Simulation summary

At the r2SCAN level, Ga6YLu (P63/mmc, no. 194) shows an incompressibility of 77 GPa.
According to r2SCAN, MnMoZr (Cmcm, no. 63) has an incompressibility of 139 GPa.
According to r2SCAN, apatite-type Sr10P6O24S has an incompressibility of 78 GPa.
According to r²SCAN+rVV10, Pd2Se3 (Pbcn, no. 60) has an incompressibility of 112 GPa.